* α-cristobalite SiO2 (P41212), (100) surface, 10.1 Å film: GGA-PBE ionization potential (IP) 7.0 eV [experiment: SiO2 (amorphous): ionisation energy 9.4 eV]
* magnesium lead oxide (MgPbO₃) (R3c), (112̄0) face, d_slab = 10.8 Å: HSE06 hybrid DFT ionization potential (IP) 8.0 eV
* ordered Mg₀.₅Zn₀.₅Se (R3m), (112̄0) face, d_slab = 8.2 Å: WC ionization potential (IP) 6.0 eV
* TiSSe (R3m), sheet, 5 layers: PBE+D3(BJ) (remark: doubtful) ionization potential (IP) 5.9 eV
* Cd3SSeTe (P3m1), (11-20) surface, 6.6 Å film: PBE+D3(BJ) ionization potential (IP) 5.6 eV
* MoSeTe (P6₃mc), ultrathin sheet, 2L: GGA-PBE (remark: doubtful) ionization potential (IP) 4.2 eV
* delafossite CuScO₂ (R3̄m), (101̄0) face, d_slab = 5.5 Å: GGA-PBE ionization potential (IP) 5.2 eV
* beta-HfNCl, ultrathin sheet, 2L: vdW-DF-C09 ionization potential (IP) 6.7 eV
* hafnium tin oxide (HfSnO₄) (Cmmm), (010) face, d_slab = 3.5 Å: HSE06 hybrid DFT ionization potential (IP) 6.2 eV
* Si3Ge (Imm2), (010) surface, 19.3 Å film, hydrogen-capped: GGA-PBE ionization potential (IP) 4.4 eV
* zinc-blende SnC (F4̄3m), (110) face, 5.3 Å thick hydrogen-passivated film: r2SCAN meta-GGA ionization potential (IP) 4.8 eV
* ordered W₀.₅Mo₀.₅Te₂ (Pmma), ultrathin sheet, 1-layer-thick film: r²SCAN+rVV10 ionization potential (IP) 4.9 eV
* indium gallium aluminum phosphide (InGaAl₂P₄) (R3m), (112̄0) face, d_slab = 3.9 Å: GGA-PBEsol ionization potential (IP) 5.8 eV
* ordered Hf₀.₇₅Zr₀.₂₅S₂ (P3̄m1), ultrathin sheet, 2L: revPBE ionization potential (IP) 6.3 eV
* BaPI (Cc), (010) surface, 12.7 Å film: revPBE+D3(BJ) (remark: doubtful: the cells may differ in a second way, such as a distortion that only some of them made, so their differences needn't come from the stated change) ionization potential (IP) 3.9 eV
* GeSi₃C₃Sn (R3m), (112̄0) face, d_slab = 6.7 Å: r2SCAN meta-GGA ionization potential (IP) 4.7 eV
* PbCl2-type ThS₂ (Pnma), (001) face, d_slab = 4.3 Å: DFT-LDA ionization potential (IP) 7.0 eV
* SnPbSSe, ultrathin sheet: DFT-LDA (remark: doubtful) ionization potential (IP) 4.8 eV
* Na₃PS₄, thin film exposing the (001) face, around 14 Å in thickness, indices relative to the ordered structure's axes, outermost S exchanged for O: GGA-PBEsol ionization potential (IP) 4.9 eV
* Cr4O4Br3Cl, sheet: GGA-PBEsol (remark: doubtful) ionization potential (IP) 5.1 eV
* orthorhombic MgGeN₂ (Pna2₁), (100) face, d_slab = 11.0 Å: GGA-PBEsol ionization potential (IP) 4.9 eV
* 4H-Ge (P63/mmc), (0001) surface, 13.2 Å film, hydrogen-capped: r2SCAN meta-GGA ionization potential (IP) 4.5 eV
* strontium oxide (SrO), thin film exposing the (001) face, approximately 13 Å thick, with Cd on the outermost Sr sites: HSE03 ionization potential (IP) 6.3 eV
* In₂GaAsSb₂ (P3m1), (112̄0) face, d_slab = 4.5 Å: GGA-PBE ionization potential (IP) 4.9 eV